Calculated properties

According to PBEsol, AlBiCu2Se4 (I-42m, tetragonal) (remark: doubtful: the gap is so narrow that the bands may be inverted) has an electron effective mass m* of 0.67 m₀. According to HSE06, TiZr6Bi (P-3) has a density of states within about 0.4 eV of the Fermi energy of 1.026 states/eV per atom. At the PET-OMat-S (machine-learned potential) level, Y3ScGeBiSe2 (Pm, monoclinic) shows an atomic volume of 25.7 Å3/atom. At the PBEsol level, TmCsO2 (R-3m, rhombohedral) (on the lattice of RbTmO2) shows a magnetic moment per atom of 0.50 Bohr magnetons per atom.